Formula & Case & Method & Remark & Result \\
\hline
bare Ni(100) following sulfur adsorption, 1.0 × 10¹⁴ cm⁻² S added & surface area of 0.96 nm² per cell & r²SCAN+rVV10 & - & number of broken back bonds per cell 0.0 \\
amorphous InGaZnO$_{4}$ quenched at 270 K/ps & O atom (bonded to 2 In, 1 Ga and 1 Zn; 2.77 Å from the defect) at an O vacancy (charge 0; the missing O was bonded to 2 In and 1 Zn; nearest metals Zn at 1.7 Å, In at 1.8 Å, In at 2.3 Å, Ga at 3.2 Å and Ga at 3.2 Å) & r²SCAN & not checked against measurements; a learned potential made the glass; with the core hole its sign may differ & initial-state ΔBE(O 1s) vs. the O mean in the defect-free film 0.01 eV; initial-state O 1s core-level binding energy shift relative to the same atom in the defect-free structure 0.08 eV \\
hydroxylated m-HfO$_{2}$($\bar{1}$11) slab with 2.3 singly coordinated and 2.3 bridge-bonded OH groups per nm² of surface & C atom (bonded to 2 H, C and S) of intact adsorbed HexSH, at a coverage of 0.76/nm² & r²SCAN on r²SCAN+rVV10 geometries & - & ground-state partial charge on C from Bader analysis -0.04 e; final-state Bader charge of C, including the core-hole charge -1.06 e; Bader electrons gained by the adsorbate upon core-hole creation (overestimates the charge transfer) 0.14 \\
a-SiO$_{2}$ slab with 4.1 surface OH per nm² & reaction O-H* + SiCl4 → O-SiCl3* + HCl, supercell area 1.45 nm², p$_{gas}$ = 10 Pa & transition-state theory on HSE06-D3(BJ)//r²SCAN+rVV10 & r2SCAN+rVV10 missed its lab check on sticking probabilities; one patch of a glass that a learned potential made; the adsorbed and transition states count from slightly different forms of the surface; the slab has a lower form & Arrhenius activation energy for reaction from the adsorbed state (250 °C) 1.20 eV; log10 of the forward rate constant from the adsorbed state (s⁻¹) at 250 °C -0.4 \\
H-terminated Si(100)-(2×1), one H per dimer atom, after substituting Br for 1.7 H per nm² & reaction H(surface) + 1/2 Br2(g) → Br(surface) + 1/2 H2(g), surface area of 1.18 nm² per cell & rev-vdW-DF2//r²SCAN+rVV10 & r2SCAN+rVV10 missed its lab check on metals & average reaction energy from zero to this coverage -1.36 eV \\
monoclinic Ga$_{2}$O$_{3}$ & Pb substitutional on Ga (Pb$_\text{Ga}$), charge-state-specific ground-state geometry & HSE06 & not checked against measurements & CTL (+1/-1) referenced to the valence band edge, cell volume changed hydrostatically by -1.5% 3.445 eV; CTL (+1/-1) referenced to the valence band edge, cell volume changed hydrostatically by +1.5% 3.288 eV; Fermi level above E$_{V}$ at which the stable charge state changes between +1 and -1, with -2% biaxial strain in the (001) plane 3.536 eV; Fermi level above E$_{V}$ at which the stable charge state changes between +1 and -1, with +2% biaxial strain in the (001) plane 3.083 eV; thermodynamic transition level ε(+1/-1) relative to the valence band maximum, uniaxial stress along [100] giving -1% strain 3.388 eV; thermodynamic transition level ε(+1/-1) relative to the valence band maximum, uniaxial stress along [100] giving +1% strain 3.343 eV \\
the Ni vacancy on Ni-terminated δ-Ni2Si(100) & ideal cut, lowest-energy termination & RPBE + transition-state theory with r²SCAN vibrations & the same calculation in r2SCAN missed its lab check on pure metals' adatoms; a lower path may exist & log10 D$_{defect}$ (cm²/s) at 300 °C, ⊥ [010] -15.1; log10 [δ_sD_s (cm³/s)] across [010], 100 °C, stoichiometric compound -34.3; log10 [δ_sD_s (cm³/s)] across [010], 300 °C, stoichiometric compound -25.2; log10 [δ_sD_s (cm³/s)] across [010], 400 °C, stoichiometric compound -22.7 \\
4H-SiC & S substitutional on Si (S$_\text{Si}$), at the k site of Si, total magnetic moment 1 μ_B for q = +1 and 0 μ_B for q = 0 & HSE06 & the same atoms are lower as another defect; such energies were too low in their lab check & vertical transition energy for radiative electron capture, initial charge state +1 0.52 eV; vertical photoionization energy for electron emission from charge state 0 1.38 eV; vertical luminescence energy for valence-band hole capture, initial defect charge 0 1.76 eV; optical ionization energy (vertical) for hole detrapping from charge +1 2.62 eV \\
In-Ga-Zn oxide (amorphous, 1:3:6 metal atomic ratio) & Zn atom (bonded to 4 O; 2.78 Å from the defect) (the higher in coupling of 2 such) at interstitial H (charge +1; as a hydroxyl; nearest metals Zn at 2.5 Å, In at 2.5 Å, Zn at 2.8 Å, In at 2.8 Å and Zn at 2.8 Å) & LAK on r²SCAN geometries & such values missed their lab check; a learned potential made the glass & C_Q(⁶⁷Zn) 39.3 MHz \\
decomposition of surface-bound cyclo[C(C(C)(CH$_{2}$))CHCHCCHCH] to adsorbed cyclo[C(C(C)(CH))CHCHCCHCH] and adsorbed H over Ru(10$\bar{1}$1) & - & RPBE//rev-vdW-DF2 & - & activation energy from the adsorbed reactant 0.85 eV \\
the gas-phase reaction SeH(NMe2) → Se + HNMe2 & - & ωB97M-V//PBE0-D3(BJ) & not checked against measurements; the products need a change of spin & single-step barrier height in enthalpy at 298 K 141.5 kJ mol⁻¹; one-step Gibbs energy of the transition state relative to the reactants at 298 K and 1 bar 143 kJ mol⁻¹; one-step Gibbs energy of the transition state relative to the reactants at 500 K and 1 bar 143 kJ mol⁻¹; one-step Gibbs energy of the transition state relative to the reactants at 700 K and 1 bar 145 kJ mol⁻¹ \\
amorphous Si$_{3}$N$_{4}$ with 4.3 NH$_{2}$ and 4.3 NH per 100 Å² of surface & reaction [CH3O3S]* + Hf(NMe2)4 → NMe2* + [CH3O3S]Hf(NMe2)3 (Hf(NMe2)4 = tetrakis(dimethylamido)hafnium) at a full inhibitor layer of methanesulfonic acid (bound by MeSO3H + NH2* → CH3SO3* + NH3; 3.4 per nm²), supercell area 1.16 nm², p$_{gas}$ = 10 Pa & transition-state theory on HSE06-D3(BJ)//r²SCAN+rVV10 & not checked against measurements; a higher saddle may lie on the way; an unconfirmed saddle; its edge-sharing tetrahedra may be unusually reactive; one patch of a glass that a learned potential made; the slab has a lower form; with estimated vibrations & log10 of the forward rate constant from the adsorbed state (s⁻¹) at 250 °C -24.1 \\